DFT results

Gd3Ni3AlGa2 (space group Amm2, No. 38) by PBEsol → formation energy -0.63 eV per atom